Calculated properties

[harmonic transition-state theory on rev-vdW-DF2] the reaction Ni(Me-amd)* → Ni(CH3NC(CH3)NCH2)* + H* on Ni/Si-terminated NiSi(111), Me-amd: N,N'-dimethylacetamidinate (remark: this method missed its lab check on barriers; the barrier may be too low, as DFT didn't follow the whole path): log10 k_fwd (s⁻¹) at 200 °C = 0.0, log10 k_fwd (s⁻¹) at 300 °C = 2.3, log10 k_fwd (s⁻¹) at 400 °C = 3.9, log10 of the backward rate constant in site⁻¹ s⁻¹ at 300 °C and unit coverages = -1.4
[harmonic transition-state theory on optB88-vdW//rev-vdW-DF2] bond scission of adsorbed CH3CCH that gives CH3CC* and H* on nickel (111) (remark: the same calculation in rev-vdW-DF2 missed its lab check on barriers): log10 k_fwd (s⁻¹) at 200 °C = 3.3, log10 k_fwd (s⁻¹) at 300 °C = 5.1, log10 k_fwd (s⁻¹) at 400 °C = 6.4, log10 of the backward rate constant in site⁻¹ s⁻¹ at 300 °C and unit coverages = 6.7, log10 of the probability of reaction per surface impingement from the gas at 300 °C = 0.0
[harmonic transition-state theory on rev-vdW-DF2] surface reaction CoH(PF3)4_ads → CoH(PF3)3_ads + PF3_ads on CoSi2(111), Si termination (remark: this method missed its lab check on barriers): log10 k_fwd (s⁻¹) at 200 °C = -3.0, log10 k_fwd (s⁻¹) at 300 °C = 0.0, log10 k_fwd (s⁻¹) at 400 °C = 2.1, log10 of the backward rate constant in site⁻¹ s⁻¹ at 300 °C and unit coverages = -11.7, log10 of the probability of reaction per surface impingement from the gas at 300 °C = -13.2
[harmonic transition-state theory on r2SCAN+rVV10//rev-vdW-DF2] the reaction CNC(CH2)NC* → CH2CNC* + CN* on Co(0001) (remark: the same calculation in rev-vdW-DF2 missed its lab check on barriers): log10 k_fwd (s⁻¹) at 200 °C = -0.8, log10 k_fwd (s⁻¹) at 300 °C = 1.5, log10 k_fwd (s⁻¹) at 400 °C = 3.1, log10 of the backward rate constant in site⁻¹ s⁻¹ at 300 °C and unit coverages = 2.4
[harmonic transition-state theory on rev-vdW-DF2] B–C bond cleavage (BC* → B* + C*) on the Si termination of TaSi2(10-12) (remark: this method missed its lab check on barriers): log10 k_fwd (s⁻¹) at 200 °C = -3.2, log10 k_fwd (s⁻¹) at 300 °C = -0.4, log10 k_fwd (s⁻¹) at 400 °C = 1.6
[harmonic transition-state theory on r2SCAN+rVV10//rev-vdW-DF2] carbon-depositing step CC(CF3)O* → CF3CO* + C* on the (0001) face of ruthenium (remark: the same calculation in rev-vdW-DF2 missed its lab check on barriers): log10 k_fwd (s⁻¹) at 200 °C = 7.2, log10 k_fwd (s⁻¹) at 300 °C = 8.2, log10 k_fwd (s⁻¹) at 400 °C = 8.9, log10 of the backward rate constant in site⁻¹ s⁻¹ at 300 °C and unit coverages = 5.9
[harmonic transition-state theory on r2SCAN+rVV10//rev-vdW-DF2] detachment of CH3NCH2 from surface-bound Mo(CH3NCH2), with both CH3NCH2 and Mo staying adsorbed, on Mo(111) (remark: the same calculation in rev-vdW-DF2 missed its lab check on barriers): log10 k_fwd (s⁻¹) at 200 °C = 5.5, log10 k_fwd (s⁻¹) at 300 °C = 6.8, log10 k_fwd (s⁻¹) at 400 °C = 7.8, log10 of the backward rate constant in site⁻¹ s⁻¹ at 300 °C and unit coverages = 6.5
[harmonic transition-state theory on rev-vdW-DF2] reaction SiCl2SiCl3* → SiCl3* + SiCl2* on Si-terminated tetragonal MoSi2(112) precovered with 3.2 CH per nm², cell cross-section 1.24 nm^2 (remark: this method missed its lab check on clean surfaces' barriers; the barrier may be too high, as the path starts above the reactants' lowest state; the surface itself rearranges): log10 k_fwd (s⁻¹) at 200 °C = 3.8, log10 k_fwd (s⁻¹) at 300 °C = 5.3, log10 k_fwd (s⁻¹) at 400 °C = 6.3
[harmonic transition-state theory on r2SCAN+rVV10//rev-vdW-DF2] elementary step TaNCl3* → TaCl3* + N* over the nitrogen-terminated (10-11) facet of ε-phase TaN (remark: the same calculation in rev-vdW-DF2 missed its lab check on barriers; the saddle is mainly another motion than the bond's breaking): log10 k_fwd (s⁻¹) at 200 °C = -7.2, log10 k_fwd (s⁻¹) at 300 °C = -3.8, log10 k_fwd (s⁻¹) at 400 °C = -1.4, log10 of the backward rate constant in site⁻¹ s⁻¹ at 300 °C and unit coverages = 4.3
[harmonic transition-state theory on rev-vdW-DF2] *CH2CHNH2 → *CH2CHNH + *H on the Al/Ni-terminated NiAl(110) facet (remark: this method missed its lab check on barriers): log10 k_fwd (s⁻¹) at 200 °C = 5.9, log10 k_fwd (s⁻¹) at 300 °C = 7.1, log10 k_fwd (s⁻¹) at 400 °C = 8.0, log10 of the backward rate constant in site⁻¹ s⁻¹ at 300 °C and unit coverages = 4.8, log10 of the probability of reaction per surface impingement from the gas at 300 °C = -3.7
[harmonic transition-state theory on RPBE//rev-vdW-DF2] bond scission of adsorbed CF3C(O)2CC(CF3)O that gives CF3C(O)CC(CF3)O* and O* on rhodium (211): log10 k_fwd (s⁻¹) at 200 °C = 10.5, log10 k_fwd (s⁻¹) at 300 °C = 11.0, log10 k_fwd (s⁻¹) at 400 °C = 11.3, log10 of the backward rate constant in site⁻¹ s⁻¹ at 300 °C and unit coverages = 4.1
[harmonic transition-state theory on rev-vdW-DF2] the reaction Ti(CH3CH(CH2)CH3)(CH3)Cl2* → Ti(CH3C(CH2)CH3)(CH3)Cl2* + H* on Al-terminated Al3Ti(110) (remark: this method missed its lab check on barriers; further bonds break past the saddle): log10 k_fwd (s⁻¹) at 200 °C = 4.3, log10 k_fwd (s⁻¹) at 300 °C = 5.8, log10 k_fwd (s⁻¹) at 400 °C = 6.9, log10 of the backward rate constant in site⁻¹ s⁻¹ at 300 °C and unit coverages = 8.9
[harmonic transition-state theory on rev-vdW-DF2] reaction Al(Me-amd)(C2H5)* → Al(C2H5)* + Me-amd* on Al-terminated RuAl(100), Me-amd: N,N'-dimethylacetamidinate (remark: this method missed its lab check on barriers): log10 k_fwd (s⁻¹) at 200 °C = 6.4, log10 k_fwd (s⁻¹) at 300 °C = 7.8, log10 k_fwd (s⁻¹) at 400 °C = 8.8, log10 of the backward rate constant in site⁻¹ s⁻¹ at 300 °C and unit coverages = 9.4
[harmonic transition-state theory on rev-vdW-DF2] elementary step CHCC* + * → CCC* + H* on θ-CuAl2(001) with Al termination (remark: this method missed its lab check on barriers; the surface itself rearranges): log10 k_fwd (s⁻¹) at 200 °C = -5.8, log10 k_fwd (s⁻¹) at 300 °C = -2.5, log10 k_fwd (s⁻¹) at 400 °C = -0.1, log10 of the backward rate constant in site⁻¹ s⁻¹ at 300 °C and unit coverages = 4.7
[harmonic transition-state theory on r2SCAN+rVV10//rev-vdW-DF2] the reaction Al(acac)Cl2* → AlCl2* + acac* on Al/Co-terminated CoAl(110), acac: acetylacetonate (remark: the same calculation in rev-vdW-DF2 missed its lab check on barriers; the slab's lower magnetic state isn't used): log10 k_fwd (s⁻¹) at 200 °C = 3.0, log10 k_fwd (s⁻¹) at 300 °C = 4.8, log10 k_fwd (s⁻¹) at 400 °C = 6.0, log10 of the backward rate constant in site⁻¹ s⁻¹ at 300 °C and unit coverages = 9.6, log10 of the probability of reaction per surface impingement from the gas at 300 °C = 0.0
[harmonic transition-state theory on optB88-vdW//rev-vdW-DF2] reaction of adsorbed TiF2 with adsorbed H to give adsorbed TiF and adsorbed HF on Al-terminated γ-TiAl(110) (remark: the same calculation in rev-vdW-DF2 missed its lab check on barriers; the saddle is only one stage's, and another may be higher; DFT didn't follow the whole path): log10 of the forward reaction rate per site in s⁻¹ at unit coverages and 200 °C = -16.0, log10 of the forward reaction rate per site in s⁻¹ at unit coverages and 300 °C = -10.5, log10 of the forward reaction rate per site in s⁻¹ at unit coverages and 400 °C = -6.7, log10 of the backward rate constant in site⁻¹ s⁻¹ at 300 °C and unit coverages = 10.7
[harmonic transition-state theory on RPBE//rev-vdW-DF2] reaction IrO(cod)* → Ir(cod)* + O* on Ir(211), cod: 1,5-cyclooctadiene: log10 k_fwd (s⁻¹) at 200 °C = 10.9, log10 k_fwd (s⁻¹) at 300 °C = 11.4, log10 k_fwd (s⁻¹) at 400 °C = 11.7, log10 of the backward rate constant in site⁻¹ s⁻¹ at 300 °C and unit coverages = 2.3
[harmonic transition-state theory on rev-vdW-DF2] reaction CH2C(CH)O* + O* → CH2C(C)O* + OH* on the Pt(111) surface (remark: this method missed its lab check on barriers): log10 of the forward reaction rate per site in s⁻¹ at unit coverages and 200 °C = -0.5, log10 of the forward reaction rate per site in s⁻¹ at unit coverages and 300 °C = 1.9, log10 of the forward reaction rate per site in s⁻¹ at unit coverages and 400 °C = 3.6, log10 of the backward rate constant in site⁻¹ s⁻¹ at 300 °C and unit coverages = 1.3
[harmonic transition-state theory on rev-vdW-DF2] *ScHCl2 → *ScCl2 + *H on the Al/Sc-terminated Al3Sc(111) facet (remark: this method missed its lab check on barriers): log10 k_fwd (s⁻¹) at 200 °C = 11.3, log10 k_fwd (s⁻¹) at 300 °C = 11.6, log10 k_fwd (s⁻¹) at 400 °C = 11.9, log10 of the backward rate constant in site⁻¹ s⁻¹ at 300 °C and unit coverages = 10.8
[harmonic transition-state theory on r2SCAN+rVV10//rev-vdW-DF2] bond scission of adsorbed CH3C(CH)OH that gives CH2C(CH)OH* and H* on copper (111) (remark: the same calculation in rev-vdW-DF2 missed its lab check on barriers): log10 k_fwd (s⁻¹) at 200 °C = 0.6, log10 k_fwd (s⁻¹) at 300 °C = 2.6, log10 k_fwd (s⁻¹) at 400 °C = 4.1, log10 of the backward rate constant in site⁻¹ s⁻¹ at 300 °C and unit coverages = 5.8
[harmonic transition-state theory on RPBE//rev-vdW-DF2] the reaction Ir(CH2CHCH2)* → Ir* + CH2CHCH2* on Al/Ir-terminated IrAl(110) (remark: DFT didn't follow the whole path): log10 k_fwd (s⁻¹) at 200 °C = -6.6, log10 k_fwd (s⁻¹) at 300 °C = -3.2, log10 k_fwd (s⁻¹) at 400 °C = -0.9, log10 of the backward rate constant in site⁻¹ s⁻¹ at 300 °C and unit coverages = 4.2
[harmonic transition-state theory on rev-vdW-DF2] the reaction Al(CH3)2ClI* → Al(CH3)ClI* + CH3* on Al-terminated Al3Ta(110) (remark: this method missed its lab check on barriers; the barrier may be too low, as DFT didn't follow the whole path): log10 k_fwd (s⁻¹) at 200 °C = 1.9, log10 k_fwd (s⁻¹) at 300 °C = 3.6, log10 k_fwd (s⁻¹) at 400 °C = 4.8, log10 of the backward rate constant in site⁻¹ s⁻¹ at 300 °C and unit coverages = -0.4
[harmonic transition-state theory on optB88-vdW//rev-vdW-DF2] dissociation of Mo(NH)F6* into MoF6* and NH* on Mo/N-terminated β-Mo2N(001) (remark: the same calculation in rev-vdW-DF2 missed its lab check on barriers): log10 k_fwd (s⁻¹) at 200 °C = 6.9, log10 k_fwd (s⁻¹) at 300 °C = 7.8, log10 k_fwd (s⁻¹) at 400 °C = 8.4, log10 of the backward rate constant in site⁻¹ s⁻¹ at 300 °C and unit coverages = -1.6
[harmonic transition-state theory on r2SCAN+rVV10//rev-vdW-DF2] reaction CNH* → NH* + C* on Si-terminated C54-TiSi2(111) (remark: the same calculation in rev-vdW-DF2 missed its lab check on barriers; the surface itself rearranges): log10 k_fwd (s⁻¹) at 200 °C = 7.7, log10 k_fwd (s⁻¹) at 300 °C = 8.7, log10 k_fwd (s⁻¹) at 400 °C = 9.4, log10 of the backward rate constant in site⁻¹ s⁻¹ at 300 °C and unit coverages = -1.5
[harmonic transition-state theory on rev-vdW-DF2] reaction Pt(CH3C(O)CHC(CH2)O)(acac)* → Pt(acac)* + CH3C(O)CHC(CH2)O* on Si-terminated PtSi(011) (axes b < a < c), acac: acetylacetonate (remark: this method missed its lab check on barriers; the barrier may be far too high, as the path may not begin at the reactant's lowest pose): log10 k_fwd (s⁻¹) at 200 °C = 8.6, log10 k_fwd (s⁻¹) at 300 °C = 9.5, log10 k_fwd (s⁻¹) at 400 °C = 10.1, log10 of the backward rate constant in site⁻¹ s⁻¹ at 300 °C and unit coverages = -0.5
[harmonic transition-state theory on rev-vdW-DF2] the reaction cyclo[CH(SiH2)CHCHCHCH]* → cyclo[CH(SiH)CHCHCHCH]* + H* on Si-terminated Mo3Si(110) (remark: this method missed its lab check on barriers): log10 k_fwd (s⁻¹) at 200 °C = 10.0, log10 k_fwd (s⁻¹) at 300 °C = 10.8, log10 k_fwd (s⁻¹) at 400 °C = 11.5, log10 of the backward rate constant in site⁻¹ s⁻¹ at 300 °C and unit coverages = 13.1
[harmonic transition-state theory on optB88-vdW//rev-vdW-DF2] reaction Ti(NH2)(Cp)* → Ti(Cp)* + NH2* on N/Ti-terminated TiN(100) (remark: the same calculation in rev-vdW-DF2 missed its lab check on barriers): log10 k_fwd (s⁻¹) at 200 °C = -6.1, log10 k_fwd (s⁻¹) at 300 °C = -2.7, log10 k_fwd (s⁻¹) at 400 °C = -0.3, log10 of the backward rate constant in site⁻¹ s⁻¹ at 300 °C and unit coverages = 10.6
[harmonic transition-state theory on rev-vdW-DF2] iodine transfer from adsorbed SiIN(C(CH3)(NCH3))(CH3) to the Ni-terminated δ-Ni2Si(100) surface (b < a < c cell) leaving adsorbed SiN(C(CH3)(NCH3))(CH3) (remark: this method missed its lab check on barriers; an adsorbate has partly split): log10 k_fwd (s⁻¹) at 200 °C = 11.6, log10 k_fwd (s⁻¹) at 300 °C = 11.7, log10 k_fwd (s⁻¹) at 400 °C = 11.8